First-principles data

SrH12O6Cl2 in P321, no. 150, Br_Cl, 1 in 4 by WC => theoretical largest energy gap near the Fermi level 5.064 eV, theoretical gap between the highest occupied and lowest unoccupied levels 5.064 eV
PtRu6 (11-20) in R-3m, no. 166, 4.0 Å film by optB88-vdW => work function 4.9 eV
Ag5Cu4 in Fmm2, (010) surface, 17.6 Å film by HSE06 => work function 4.1 eV
Ga3Al3As5Sb in Pm by HSE06 => theoretical largest energy gap near the Fermi level 1.096 eV, theoretical gap between the highest occupied and lowest unoccupied levels 1.096 eV
ordered PdGe0.5Si0.5 in P4mm, no. 99 by PBEsol => volume per atom 15 Å³/atom
Cd5S2Se3 in C2, (100) surface, 14.2 Å film by PBEsol => E_surf 0.7 J m-2
In3AgPdIrY3 in P3, no. 143, Mg_In, 1 in 9 by r2SCAN => lattice constant a 7.772 Å, lattice parameter c 3.791 Å, doped-site bond distance d_avg, averaged over the 4 nearest neighbours 2.829 Å, volume change per atom -0.071 %
CrNa2F4 (010) in P2_1/c, no. 14, 18.7 Å film by PBEsol => net spin moment 0.6 μB per atom
Mo8W3Nb in Cmmm, no. 65, substitutional vanadium impurity at the molybdenum site (next to 6 Mo and 2 Nb), 12.5% V by r2SCAN => lattice constant a 4.466 Å, lattice parameter b 9.450 Å, lattice parameter c 8.918 Å, doped-site bond distance d_avg, averaged over the 8 nearest neighbours 2.726 Å, volume change per atom -1.255 %
ScAsO3 in R3m, no. 160 by rSCAN => directional harmonic mean hole mass ⟨1/mh*⟩⁻¹ 1.848 m₀
ordered SrAg2Sn0.5Ge1.5 in C222, no. 21, Pb_Ag (site 1 of 3), 1 in 12 by r2SCAN (remark: doubtful) => energy of substitution 0.1 eV
BaPt2Sb2 in C2/m, (110) surface, 14.3 Å film by r2SCAN => density of states N(E) averaged over approximately EF ± 0.2 eV 0.449 states/eV per atom
BiSBr in P2_1/m, no. 11, freestanding sheet, 5 layers by TASK => electron band mass 0.35 m₀
La3RhIn3Si2 in P31m, Pb substituting for In, 1 in 9 by r2SCAN => density of states N(E) averaged over approximately EF ± 0.4 eV 0.435 states/eV per atom
Ru2MoNb3, thin film exposing the (010) face, about 13 Å thick ({110} on the underlying cubic axes) by HSE06 => density of states N(E) averaged over approximately EF ± 0.2 eV 0.536 states/eV per atom
akimotoite (MgSiO3), Zr_Mg, 1 in 8 by HSE06 (remark: doubtful: it includes the strain energy of another functional's geometry) => energy of substitution 4.2 eV